At the WC level, TcRbF6 in Fm-3m (+1% isotropic strain within the (110) plane) shows a frequency of the lowest Γ-point optical mode (negative values denote imaginary frequencies) of -33.66 1/cm. According to HSE06, MoCs2F5 in P4/mmm (remark: not the ground state) has a largest atomic spin magnetic moment of 1.964 μ_B.